Simulation summary

Within HISS, interstitial H in amorphous In-Ga-Zn oxide (In:Ga:Zn = 4:2:3) (168-atom sample no. 4) (remark: a learned potential made the glass; not checked against measurements) is found to have an E_CBM − ε(+1/-1) for the lowest-energy site at each q (hydride only at q = -1) of -0.77 eV and an EC − ε(+1/-1) with each charge state at its lowest-energy site of -0.60 eV.

O interstitial in amorphous In-Zn-O (In:Zn = 5:1) (at a site where it relaxes in charge state 0 to a peroxide ion, with O–In bonds of 2.19, 2.20 and 2.64 Å on one O and 2.13 and 2.29 Å on the other) was studied in HSE06 (relaxed in HSE06) (remark: a learned potential made the glass; not checked against measurements, and a related check on crystals missed; one site in one model), where its (-/2-) level's depth below the conduction band minimum equals 0.60 eV and its (-/2-) level relative to the valence band maximum equals 1.40 eV.

a peroxo defect of charge +2 arising from hole self-trapping in noncrystalline Ga-Zn oxide (Ga:Zn molar ratio 1:5) (within a few Å of a VBM O site, initial bonds: O–Zn 1.89 Å, O–Zn 1.90 Å, O–Zn 1.92 Å) was studied in r2SCAN meta-GGA (remark: a learned potential made the glass; not checked against measurements, and a related check on crystals missed; one site in one model; the holes would rather be in the valence band), where its (2+/0) level's depth below the conduction band minimum equals 1.65 eV and its (2+/0) level relative to the valence band maximum equals -0.26 eV.

Within r2SCAN meta-GGA, oxygen vacancy in 1:1:2 amorphous In-Ga-Zn oxide (In:Ga:Zn cation ratio) (sample #1, 162 atoms) (remark: a learned potential made the glass; not checked against measurements; the RPA puts such levels lower in energy; corrected for the glass's own relaxation) is found to have an EC − ε(+2/0) with each charge state at its lowest-energy site of -0.15 eV.

Within HSE06 (relaxed in HSE06), amorphous indium gallium oxide (1:5 In:Ga) with one O replaced by N (at the oxygen site bound to gallium at 1.85 and 1.86 Å and to indium at 2.18 Å before defect formation) (remark: a learned potential made the glass; not checked against measurements, and a related check on crystals missed; one site in one model) is found to have a (+/0) level's depth below the conduction band minimum of 0.67 eV, a (0/-) level's depth below the conduction band minimum of 0.63 eV, a (+/-) level relative to the valence band maximum of 2.19 eV, a (+/0) level relative to the valence band maximum of 2.18 eV and a (0/-) level relative to the valence band maximum of 2.21 eV.

Within HISS, N_O in amorphous In-Ga-Zn-O (In:Ga:Zn = 5:1:6) (host O site with Zn/In/Zn/In neighbours originally at 2.02/2.14/2.24/2.36 Å) (remark: a learned potential made the glass; not checked against measurements, and a related check on crystals missed; a single hole may be bound too weakly; one site in one model) is found to have a (+/0) level's depth below the conduction band minimum of 0.55 eV, a (0/-) level's depth below the conduction band minimum of 0.80 eV, a (+/0) level relative to the valence band maximum of 2.56 eV and a (0/-) level relative to the valence band maximum of 2.31 eV.

Within HSE06 hybrid DFT, interstitial O in amorphous InGaZnO4 of low density (5.24 g/cm³) (at a site where it rests at charge 0 as a peroxide ion, with O bonded to Ga at 1.94 Å, Ga at 1.97 Å, and O bonded to Zn at 1.97 Å, In at 2.34 Å) (remark: a learned potential made the glass; not checked against measurements, and a related check on crystals missed; the RPA puts such levels lower in energy; one site in one model; includes a lasting rearrangement of the glass) is found to have a (0/2-) level's depth below the conduction band minimum of 0.89 eV.

N_O in amorphous In-Ga-Zn-O (In:Ga:Zn = 3:1:2) (host O site with Zn/In/Zn/In neighbours originally at 1.93/2.17/2.22/2.26 Å) was studied in DD-PBE0 (remark: a learned potential made the glass; not checked against measurements, and a related check on crystals missed; a single hole may be bound too weakly; one site in one model), where its (+/0) level's depth below the conduction band minimum equals 0.84 eV, its (0/-) level's depth below the conduction band minimum equals 0.71 eV, its (+/0) level relative to the valence band maximum equals 1.96 eV and its (0/-) level relative to the valence band maximum equals 2.08 eV.

Within HISS, N_O in amorphous In-Ga-Zn-O (In:Ga:Zn = 1:3:2) (site: O, original first shell: 3 Ga at 1.86/1.87/2.19 Å + 1 In at 2.30 Å) (remark: a learned potential made the glass; not checked against measurements, and a related check on crystals missed; one site in one model; includes a lasting rearrangement of the glass) is found to have a (+/-) level's depth below the conduction band minimum of 1.56 eV and a (+/-) level relative to the valence band maximum of 2.13 eV.

freestanding monolayer h-BN with Sn substituted at the N site was studied in HSE06 hybrid DFT (remark: the conduction band edge is a weakly bound state; such values missed their lab check), where its (+/0) level's depth below the conduction band minimum equals 4.35 eV and its (0/-) level's depth below the conduction band minimum equals 2.02 eV.

Within r2SCAN meta-GGA, O2 as a molecular interstitial in an amorphous oxide with cation composition In:Zn = 1:5 (at a void-edge site hosting molecular O2 (S = 1) at q = 0, one O coordinated to Zn at 2.34 Å and the other to no metal) (remark: a learned potential made the glass; not checked against measurements, and a related check on crystals missed; one site in one model; includes a lasting rearrangement of the glass) is found to have a (0/2-) level's depth below the conduction band minimum of 0.14 eV, a (0/-) level's depth below the conduction band minimum of 0.82 eV and a (-/2-) level's depth below the conduction band minimum of -0.55 eV.

Within HSE06 (relaxed in HSE06), interstitial O in amorphous In-Zn oxide (In:Zn = 1:3) (at a site where it rests at charge 0 as a peroxide ion, with O bonded to Zn at 1.94 Å, Zn at 2.09 Å, In at 2.42 Å, and O bonded to Zn at 2.01 Å, In at 2.16 Å, Zn at 2.50 Å) (remark: a learned potential made the glass; not checked against measurements, and a related check on crystals missed; one site in one model) is found to have a (0/-) level's depth below the conduction band minimum of 0.13 eV, a (-/2-) level's depth below the conduction band minimum of 0.62 eV, a (0/2-) level relative to the valence band maximum of 1.64 eV, a (0/-) level relative to the valence band maximum of 1.89 eV and a (-/2-) level relative to the valence band maximum of 1.40 eV.